r2SCAN gives a ZrTa2C3(010) slab (space group Pmmn, orthorhombic) (t_film = 6.8 Å) a calculated bandgap of 0.00 eV.
r2SCAN gives the (010) surface of MgAl2 (space group Cmmm) (18.9 Å film) a calculated bandgap of 0.00 eV.